PBE+D3(BJ) predicts that Mo3NbS8 (Pm) has a ⟨dNN⟩ (S site, 3-fold coordination) of 2.434 Å.
rev-vdW-DF2 gives WMoS4 (Cc) a ⟨dNN⟩ (S site, 3-fold coordination) of 2.413 Å.
PBE+D3(BJ) predicts that TaPtS4 (P2/m) has a ⟨dNN⟩ (S site, 3-fold coordination) of 2.446 Å.
PBE+D3(BJ) gives MoReS8W2 (Pm) a ⟨dNN⟩ (S site, 3-fold coordination) of 2.426 Å.
PBE+D3(BJ) gives HfS8Sn3 (P2/m) a ⟨dNN⟩ (S site, 3-fold coordination) of 2.574 Å.
r2SCAN+D3(BJ) gives Ga5InS6 (Cm) a ⟨dNN⟩ (S site, 3-fold coordination) of 2.359 Å.
r2SCAN+rVV10 predicts that PtS4W (P2/m) has a ⟨dNN⟩ (S site, 3-fold coordination) of 2.411 Å.
rev-vdW-DF2 predicts that S4WZr (P2/m) has a ⟨dNN⟩ (S site, 3-fold coordination) of 2.495 Å.